Computed values

Calculations on YbZn26OS26 in P1 with r²SCAN yield a volume per atom of 19.5 Å³/atom.
Calculations on Na/Pb co-doped SnS (Na: 10^19.42 cm⁻³, Pb: 10^20.7 cm⁻³, growth temperature: 200 °C, anion share: 1) with VASP (PBEsol) yield a log10 of the free hole concentration p in cm⁻³ of 19.42, a log10 of the solubility limit in cm⁻³ of 19.81 and a dopant supersaturation of -0.0678 eV.
With a learned potential, harmonic, on a structure that the potential relaxed and DFT didn't, we obtain for Zr2Hf in C2/m a MLIP-predicted lowest ω_opt(Γ) (< 0 if imaginary) of 65 1/cm, an ω_max(Γ) (MLIP, no LO-TO splitting) of 202 1/cm, a MLIP-predicted frequency of the softest cell-doubling mode (negative for an unstable mode) of 35 1/cm, a MLIP minimum phonon frequency ω_min (negative if imaginary, otherwise 0) of 0 1/cm, an upper limit of the phonon spectrum predicted by an ML potential of 212 1/cm and an average phonon frequency from a machine-learning interatomic potential of 130 1/cm.
With our DFT code (r2SCAN), we obtain for a crystal of WSe2 grown at anion share 0.7 and a temperature of 1100 °C, with tantalum doping of 10^20.55 per cm³ (remark: an upper limit) a log10 of the compensating charge density in cm⁻³ of 12.
Calculations on BaBr2·2H2O in P4/nmm with r2SCAN+rVV10 yield a self-trapped hole (STH) binding energy of 0.98 eV and a depth of the in-gap state of the self-trapped hole of 2.53 eV.
Calculations on diamond (C) with r²SCAN yield a theoretical density of 3.54 g/cm^3, a formation energy ΔEcp relative to the most competing phases of 113 meV/atom and an E_coh per atom of 7.50 eV per atom. Measurements on C (Fd-3m) find a density of 3.52 g/cm³ (diamond, CVD) and a cohesive energy of 7.43 eV per atom (diamond, 0 K).
Calculations on Sn3ZrO8 in P2 with GGA-PBEsol yield a magnetization M of 0.00 μB per atom.
With r²SCAN, we obtain for AlZnF5 in C2/c a formation energy per atom of -3.28 eV per atom.